Simulation summary

[r2SCAN] Ta at the Σ3 (112)[1-10] symmetric tilt grain boundary in fcc Cu, substituting for Cu, 6.39 solute atoms per nm² (remark: the solute changed the boundary's structure): minimum Ta-Ta distance = 2.53 Å, nearest-neighbour Ta–Cu spacing (minimum) = 2.60 Å, Bader charge q_B of the Ta impurity = 0.86 e, expansion normal to the boundary relative to the clean boundary = 0.29 Å